Simulation summary

## HgTe (F-43m), +2.4% [001] uniaxial strain, lateral dimensions fixed
MACE-MPA-0+D3(BJ) (machine-learned potential) results
strain energy: 3.053 meV/atom
axial stress under uniaxial loading (tensile positive): 1.149 GPa

## Al2O3 (Pna21), under biaxial strain of -1.2% in the (010) plane
DFT (PBE) results
strain energy: 3.301 meV/atom
mean in-plane stress σ_∥ (positive = tensile): -4.510 GPa

## GaAl2Sb3 (Imm2), uniaxial strain ∥ [010]: +0.75%
MACE-MPA-0 (machine-learned potential) results
strain energy: 0.360 meV/atom
axial stress under uniaxial loading (tensile positive): 0.513 GPa

## Ta3WC4 (C2/m), +1.5% biaxial strain in the (001) plane
PET-OMAD-S (machine-learned potential) results
strain energy: 7.972 meV/atom
mean in-plane stress σ_∥ (positive = tensile): 7.801 GPa

## TiNb2N3 (Immm), +2% [001] uniaxial strain, lateral dimensions fixed
MACE-MPA-0 (machine-learned potential) results
strain energy: 4.629 meV/atom
axial stress under uniaxial loading (tensile positive): 6.837 GPa

## In2GaAlO6 (Cm), under biaxial strain of +3% in the (001) plane, other dimensions fixed
DFT-LDA results
strain energy: 17.53 meV/atom
mean in-plane stress σ_∥ (positive = tensile): 7.916 GPa

## delta-TiN, +1.6% [111] uniaxial strain, lateral dimensions fixed
MEAM (force field) results
strain energy: 3.561 meV/atom
axial stress under uniaxial loading (tensile positive): 7.410 GPa

## cubic NaTaO3 (Pm-3m), uniaxial strain ∥ [001]: +3%
DFT (PBE) results
strain energy: 13.23 meV/atom
axial stress under uniaxial loading (tensile positive): 10.83 GPa

## FeCo2NiB4 (Pm), +2% biaxial strain in the (010) plane, other dimensions held
PET-OMat-S (machine-learned potential) results
strain energy: 10.81 meV/atom
mean in-plane stress σ_∥ (positive = tensile): 10.61 GPa

## Zr3CN2 (P-3m1), under biaxial strain of -0.75% in the (11-20) plane
PET-OMat-S (machine-learned potential) results
strain energy: 2.047 meV/atom
mean in-plane stress σ_∥ (positive = tensile): -3.521 GPa

## cubic Na3SbSe4 (I-43m), under biaxial strain of +2% in the (001) plane, other dimensions fixed
MACE-MPA-0 (machine-learned potential) results
strain energy: 3.257 meV/atom
mean in-plane stress σ_∥ (positive = tensile): 0.902 GPa

## YSc4N5 (C2/m), -1.5% biaxial strain in the (010) plane
PET-OMAD-S (machine-learned potential) results
strain energy: 7.460 meV/atom
mean in-plane stress σ_∥ (positive = tensile): -6.853 GPa

## MnZrO3 (R-3), +1.6% [1-100] uniaxial strain, lateral dimensions fixed
rigid-ion Morse (force field) results
strain energy: 2.576 meV/atom
axial stress under uniaxial loading (tensile positive): 4.026 GPa

## zincblende InAs, under biaxial strain of -3% in the (001) plane
SCAN results
strain energy: 14.53 meV/atom
mean in-plane stress σ_∥ (positive = tensile): -2.679 GPa

## ScCu2InO4 (P2/m), under biaxial strain of +1% in the (001) plane
revPBE results
strain energy: 1.519 meV/atom
mean in-plane stress σ_∥ (positive = tensile): 1.696 GPa

## willemite-II Si3N4 (I-43d), under +1.12% shear between [001] and [110]
PET-MAD-S 1.6 (machine-learned potential) results
strain energy: 0.791 meV/atom
shear stress τ: 2.421 GPa

## ZrTi4V2N7 (R3m), under biaxial strain of +2% in the (0001) plane
GFN1-xTB (tight binding) results
strain energy: 11.60 meV/atom
mean in-plane stress σ_∥ (positive = tensile): 9.161 GPa

## YLuO3 (P63/mmc), -2.4% uniaxial strain along [0001]
MACE-MPA-0 (machine-learned potential) results
strain energy: 4.575 meV/atom
axial stress under uniaxial loading (tensile positive): -4.117 GPa

## Al4SbP3 (P-43m), uniaxial strain ∥ [001]: +1%
AM05 results
strain energy: 0.519 meV/atom
axial stress under uniaxial loading (tensile positive): 0.766 GPa

## HfSiO4 (P21), under biaxial strain of -3% in the (001) plane
DFT (PBEsol) results
strain energy: 2.777 meV/atom
mean in-plane stress σ_∥ (positive = tensile): -0.711 GPa

## WMoO6, sheet, -1.2% biaxial strain in its plane
DFT (PBE) results
strain energy: 4.634 meV/atom
mean in-plane 2D stress (positive = tensile): -3.295 N/m

## monoclinic InSe, +2.25% [010] uniaxial strain, lateral dimensions fixed
PET-OMAD-S+D3(BJ) (machine-learned potential) results
strain energy: 3.134 meV/atom
axial stress under uniaxial loading (tensile positive): 1.801 GPa

## HgZnSe2 (P3m1), under biaxial strain of +1.6% in the (0001) plane, other dimensions fixed
DFT (r2SCAN) results
strain energy: 4.769 meV/atom
mean in-plane stress σ_∥ (positive = tensile): 1.826 GPa

## Ni4GeSi3 (R3), +3.6% shear strain between [11-20] and [0001]
MACE-MPA-0 (machine-learned potential) results
strain energy: 2.278 meV/atom
shear stress τ: 1.749 GPa

## MnNi4Co5 (P3m1), -3% uniaxial strain along [1-100]
MEAM (force field) results
strain energy: 7.828 meV/atom
axial stress under uniaxial loading (tensile positive): -7.546 GPa

## monoclinic BaBiO3 (C2/m), under biaxial strain of +1% in the (100) plane
r2SCAN+D4 results
strain energy: 2.392 meV/atom
mean in-plane stress σ_∥ (positive = tensile): 2.542 GPa

## Sr2ZrRuO6 (C2/m), uniaxial strain ∥ [001]: -0.8%
SevenNet-0 (machine-learned potential) results
strain energy: 0.472 meV/atom
axial stress under uniaxial loading (tensile positive): -1.376 GPa

## half-Heusler YPtBi, under biaxial strain of -4.5% in the (111) plane, other dimensions fixed
DFT (PBEsol) results
strain energy: 81.63 meV/atom
mean in-plane stress σ_∥ (positive = tensile): -13.23 GPa

## InGaN2 (P3m1), uniaxial strain ∥ [0001]: +1.2%
DFT (PBEsol) results
strain energy: 1.496 meV/atom
axial stress under uniaxial loading (tensile positive): 3.170 GPa

## GeSi3 (Cm), uniaxial strain ∥ [001]: -1%
Tersoff (force field) results
strain energy: 0.609 meV/atom
axial stress under uniaxial loading (tensile positive): -0.867 GPa

## CaTl2Si2 (P4mm), under biaxial strain of +1% in the (110) plane
DFT (PBE) results
strain energy: 1.088 meV/atom
mean in-plane stress σ_∥ (positive = tensile): 0.576 GPa

## SnGe2Si3N8 (C2/m), uniaxial strain ∥ [100]: +2.4%
DFT (PBEsol) results
strain energy: 7.579 meV/atom
axial stress under uniaxial loading (tensile positive): 10.35 GPa